Computed values

Crystal	Space group	Case	Theory	Result
AgPd3O4	Pm-3n	-	r²SCAN	theoretical density 8.63 g/cm^3; energy above the convex hull of competing phases 45 meV/atom; cohesive energy E_c 3.77 eV/atom; density of states at the Fermi energy 0.66 per eV per atom
Hf15VO32	P1, No. 1	-	r²SCAN	B_0 205 GPa
PdAuO2	C2/m, No. 12	-	r²SCAN	computed band gap 0.00 eV
Hf2TcOs	Fm-3m, No. 225	(1 1 1)-oriented surface	r²SCAN	surface energy γ 2.95 J/m²
LiTaWO6	R3, No. 146	-	HSE	computed band gap 4.18 eV
Ni2In-type MnNiGa	-	(0001)-oriented surface	r²SCAN	vacuum work function 3.69 eV
YZr3N4	Pm-3m, No. 221	-	r2SCAN+rVV10	shear modulus of elasticity 164 GPa; E 402 GPa
Li2SrSnTe4	I-42m, No. 121	-	HSE	computed lowest direct bandgap 1.15 eV